DFT results

## CuClI in P-1, No. 2, (100) facet, 16.2 Å thick
PBEsol+D3(BJ) results
work function Φ: 6.06 eV

## Th2Ge in I4/mcm, No. 140, (101) facet, 4.6 Å thick
r²SCAN+rVV10 results
work function Φ: 3.34 eV

## Y2ScGe2 in P4/mbm, (100) surface, 14.5 Å film
DFT-LDA results
work function Φ: 3.34 eV

## MgSc2Ir in P4/mmm, No. 123, (110) facet, 13.2 Å thick
r²SCAN+SOC results
work function Φ: 3.57 eV

## Fe4Rh5Cu in P4/mmm, No. 123, (101) facet, 11.7 Å thick
HISS results
work function Φ: 3.84 eV

## MnSbTe in P3m1, sheet, 2 layers
r²SCAN+rVV10 results
remark: doubtful
work function Φ: 5.02 eV

## Nb4W3Mo2 in P-3m1, No. 164, (10-10) facet, 15.6 Å thick
DFT (PBEsol) results
work function Φ: 4.01 eV

## Ba3Ga2Ge2 in Immm, (010) surface, 10.0 Å film
DFT (PBEsol) results
work function Φ: 2.84 eV